Computed values

crystal; symmetry; system; functional; result
Sc2O; Pn-3m; -; DFT (r2SCAN); heat of formation -1.96 eV per atom
Hg₂La; No. 191; -; DFT (r2SCAN); "shear modulus G 24 GPa; Young's modulus (Y) 64 GPa"
LiCa2NiN2; P42/mnm; -; DFT (r2SCAN); B0 83 GPa
RbTlS2; I4/mcm; -; DFT (r2SCAN); "shear modulus G 14 GPa; Young's modulus (Y) 34 GPa"
BeZnTe₂; No. 115; temperature: 300, mass of: Zn, mass: 9.0; Boltzmann equation in r²SCAN+rVV10, with Zn's mass set to 9; "relative coherence contribution to the lattice thermal conductivity at room temperature (BTE, r2SCAN, one element's mass changed) 0.15 %; four-phonon scattering fraction for heat-carrying modes at room temperature from the Boltzmann transport equation with r2SCAN and an altered atomic mass for one element 10.8 %; Λ50 at room temperature (phonon BTE, r2SCAN, mass of one element changed) 122.7 nm; κL along a at room temperature (BTE, r2SCAN, one element's mass modified) 38.30 W/m-K; phonon thermal conductivity along the b axis at room temperature from r²SCAN Boltzmann transport calculations with the mass of one atomic species modified 38.30 W/m-K; r²SCAN Boltzmann transport lattice thermal conductivity κ_lat along c at room temperature with an artificial mass for one element 34.02 W/m-K"
delafossite CuLaO₂; -; temperature: 300; DFT (r2SCAN); c-axis lattice thermal conductivity at room temperature from the Boltzmann transport equation with r2SCAN 20.51 W/m-K
Ru₇LiN; No. 36; -; time-dependent r²SCAN; main EELS peak energy (TDDFT) 30.3 eV
Al₄PtPd; No. 123; spin-orbit: if heavy; Ziman's formula (on r²SCAN's electron-phonon coupling, with PBEsol's spin-orbit correction); (1/ρ)(dρ/dT) of the phonon-limited resistivity at room temperature in r2SCAN with any SOC correction 0.377 % per K